- a-InGaZnO4 at a low density of 5.24 g/cm³, In atom (bonded to 4 O at 1.97 to 2.21 Å), pristine, quenched model 7: HSE06 on r2SCAN geometries (remark: such values missed their lab check, which had only other elements; a learned potential made the glass; the sign means little, as η is near 1) quadrupole coupling constant C_Q of ¹¹⁵In -372 MHz